First-principles data

| crystal | system | theory | remark | result |
|---|---|---|---|---|
| bixbyite In₂O₃ | Mg-on-In substitution (MgIn), In(C2) site, q = +1, without phonon-carrier scattering | HSE06 (partly with r2SCAN force constants) + T-matrix and Boltzmann transport | the same calculation in r2SCAN missed its lab check on dopants that give free carriers; the defect's scattering is probably a little low | n_defect for a 10% reduction in κL at 300 K 7.4e+19 cm^-3 |
| reaction Ni(PF₃)(g) + e⁻ → Ni⁻(g) + PF₃(g) | - | CCSD(T)//ωB97X-D3(BJ) | not checked against measurements; some of this molecule's thresholds have a large triples correction | thermochemical onset at 0 K 0.61 eV |